DFT results

Within PBEsol, rhombohedral Ta2CS in R-3m, no. 166 is found to have a Debye temperature derived from elastic moduli of 403.1 K.
Within LDA, gamma-CuBr in F-43m is found to have a theoretical bandgap of 0.44 eV. Experimentally, CuBr (F-43m) has a band gap of 2.94 eV (cubic, 300 K, direct).
Cd5Al3 in F222 was studied in LDA, where its lowest optical-branch frequency at the BZ center (negative for an imaginary mode) equals 39.39 cm^-1.
Within r2SCAN, Nb2CN in P3m1 is found to have a N(E) within ~0.2 eV of E_F of 0.648 states/eV per atom and a Fermi-surface average of v_F of 3.499 10⁵ m/s.